Computed values

Compound  Symmetry  Theory  Remark  Surface-to-bulk band gap ratio (semilocal DFT) [%]
CuSe3Br  Pmna  derived from a search for surface states (r2SCAN+rVV10)  may differ on a face or cut of like energy  99